| formula | system | method | remark | lowest Wiberg bond order from Fe to the ligand's C | highest Wiberg bond order from Fe to the ligand's C |
|---|---|---|---|---|---|
| [Fe(CN)6]³⁻ anion in water | octahedral, doublet, ligand bound by 6 C; ligand, in any protonation state: cyanide | ωB97M-V/SMD//B3LYP-D4 with no outer waters | a species' energy may be somewhat high, as it was relaxed in another filling of its open shell | 0.47 | 0.48 |